Calculated properties

cubic Rh in Fm$\bar{3}$m, cubic, under a constant hydrostatic pressure of 4 GPa, in shear on (111) along [11-2], other stresses relaxed, stress and strain counted from the hydrostatic state by GGA-PBEsol (remark: not checked against measurements) → ideal shear strength (first peak of the true stress) 14.5 GPa, engineering shear strain at the peak stress 15.7 %
cubic ZrN in Fm$\bar{3}$m, cubic, in shear on (111) along [11-2], other stresses relaxed by r²SCAN (remark: this method missed its lab check; in r2SCAN an instability sets in before the peak) → ideal shear strength (first peak of the true stress) 40.9 GPa, ratio of the ideal strength to the shear modulus 0.238
Si in Fd-3m, in shear on (001) along [100], other stresses relaxed by RPBE (remark: the same calculation in r2SCAN missed its lab check; in r2SCAN an instability sets in before the peak) → ideal shear strength (first peak of the true stress) 12.9 GPa
AlN in P6$_{3}$mc, hexagonal, ordered alloy formed by replacing 1 out of every 6 Al atoms with B, wurtzite structure, neutral Al5BN6 cell of symmetry P31m, in shear on (10-10) along [-12-10], other stresses relaxed by HSE06 on r2SCAN geometries (remark: not checked against measurements; earlier instabilities weren't tested) → ideal shear strength (estimated at r2SCAN's peak strain) 21.1 GPa
cubic Pt in Fm$\bar{3}$m, cubic, in shear on (001) along [100], other stresses relaxed by RPBE (remark: the same calculation in r2SCAN missed its lab check; sensitive to the electronic smearing) → ideal shear strength (first peak of the true stress) 1.68 GPa
TiN in Fm-3m, under a constant hydrostatic pressure of 8 GPa, in shear on (110) along [1-10], other stresses relaxed, stress and strain counted from the hydrostatic state by RPBE (remark: not checked against measurements; in r2SCAN an instability sets in before the peak) → ideal shear strength (first peak of the true stress) 30.9 GPa, engineering shear strain at the peak stress 21 %
tetragonal MoSi$_{2}$ in I4/mmm, tetragonal, C11b structure, under a constant hydrostatic pressure of 4 GPa, in shear on (110) along [1-11], other stresses relaxed, stress and strain counted from the hydrostatic state by r²SCAN (remark: not checked against measurements) → ideal shear strength (first peak of the true stress) 32.8 GPa, engineering shear strain at the peak stress 24.5 %
cubic GaAs in F$\bar{4}$3m, cubic, in shear on (110) along [1-10], other stresses relaxed by r²SCAN (remark: this method missed its lab check; another distortion may set in much earlier) → ideal shear strength (first peak of the true stress) 7.45 GPa, ratio of the ideal strength to the shear modulus 0.225
cubic CoSi$_{2}$ in Fm$\bar{3}$m, cubic, fluorite-type structure, in shear on (111) along [-1-12], other stresses relaxed by RPBE (remark: the same calculation in r2SCAN missed its lab check; in r2SCAN an instability sets in before the peak) → ideal shear strength (first peak of the true stress) 16.5 GPa
cubic Mo in Im$\bar{3}$m, cubic, in shear on (112) along [-1-11], other stresses relaxed by GGA-PBEsol (remark: the same calculation in r2SCAN missed its lab check) → ideal shear strength (first peak of the true stress) 16.3 GPa
hexagonal GaN in P6$_{3}$mc, hexagonal, wurtzite structure, in shear on (0001) along [1-100], other stresses relaxed by HSE06 on r2SCAN geometries (remark: the same calculation in r2SCAN missed its lab check) → ideal shear strength (estimated at r2SCAN's peak strain) 21.9 GPa
cubic InP in F$\bar{4}$3m, cubic, in shear on (110) along [1-10], other stresses relaxed by r²SCAN (remark: this method missed its lab check; another distortion may set in much earlier) → ideal shear strength (first peak of the true stress) 6.03 GPa, ratio of the ideal strength to the shear modulus 0.271
cubic Ta in Im$\bar{3}$m, cubic, in shear on (001) along [100], other stresses relaxed by r²SCAN (remark: this method missed its lab check) → ideal shear strength (first peak of the true stress) 13.5 GPa, ratio of the ideal strength to the shear modulus 0.185
cubic Ni in Fm$\bar{3}$m, cubic, in shear on (110) along [1-10], other stresses relaxed by RPBE (remark: the same calculation in PBEsol missed its lab check) → ideal shear strength (first peak of the true stress) 6.29 GPa
cubic Au in Fm$\bar{3}$m, cubic, in shear on (111) along [11-2], other stresses relaxed by r²SCAN (remark: this method missed its lab check; so low a stress is rough, and there may be a later peak) → ideal shear strength (first peak of the true stress) 0.54 GPa, ratio of the ideal strength to the shear modulus 0.043
hexagonal TaN in P$\bar{6}$m2, hexagonal, WC-type structure, in shear on (0001) along [1-100], other stresses relaxed by r²SCAN (remark: this method missed its lab check) → ideal shear strength (first peak of the true stress) 29.0 GPa, ratio of the ideal strength to the shear modulus 0.115